GGA-PBEsol predicts that Al$_{2}$InGaTe$_{2}$Se$_{2}$ (C2) has a mean In–neighbor distance (4 nearest neighbors) of 3.248 Å and a mean Al–neighbor distance (4 nearest neighbors) of 2.834 Å.